PaOF3 in #9 / r2SCAN+rVV10 / total magnetic moment per atom: 0.0 μ_B/atom